At the r2SCAN+rVV10 level, rhombohedral RbLuS<sub>2</sub> (0001) grown on cubic BaSnO<sub>3</sub> (100), fit 2 shows an interfacial work of separation of 0.607 J/m², a shortest nearest-neighbor distance across the interface of 2.90 Å and an interface dipole potential step ΔV of -2.69 eV.
At the r2SCAN+rVV10 level, trigonal La<sub>2</sub>O<sub>3</sub> (0001) grown on cubic Ge (111) shows an interfacial work of separation of 0.347 J/m², a shortest nearest-neighbor distance across the interface of 1.90 Å and an interface dipole potential step ΔV of -2.73 eV.
According to r2SCAN+rVV10, tetragonal Sn (110) grown on hexagonal NbB<sub>2</sub> (10-11) has an interfacial work of separation of 1.61 J/m², a shortest nearest-neighbor distance across the interface of 2.37 Å and a contact potential difference (CPD) of 0.138 eV.
According to r2SCAN+rVV10, orthorhombic ZrSi<sub>2</sub> (010) grown on SiO<sub>2</sub> (101) [P4<sub>3</sub>2<sub>1</sub>2], fit 2 (remark: this method failed a lab check: work of separation) has an interfacial work of separation of 2.15 J/m².
At the r2SCAN+rVV10 level, cubic GaAs (100) grown on monoclinic NdS<sub>2</sub> (100) shows an interfacial work of separation of 1.01 J/m², a shortest nearest-neighbor distance across the interface of 2.55 Å and an interface dipole potential step ΔV of 0.0532 eV.
According to r2SCAN+rVV10, rhombohedral NaHoS<sub>2</sub> (10-14) grown on rhombohedral CaCN<sub>2</sub> (01-12) has an interfacial work of separation of 0.635 J/m², a shortest nearest-neighbor distance across the interface of 2.41 Å and an interface dipole potential step ΔV of 0.948 eV.
According to r2SCAN+rVV10, I4/mmm VNi3(101) on Fd-3m La2Hf2O7(110) (remark: this method failed a lab check: work of separation) has an interfacial work of separation of 1.59 J/m².
According to r2SCAN+rVV10, orthorhombic RuAl<sub>2</sub> (001) grown on cubic CaO (100) has an interfacial work of separation of 0.924 J/m², a shortest nearest-neighbor distance across the interface of 1.94 Å and an interface dipole potential step ΔV of 2.64 eV.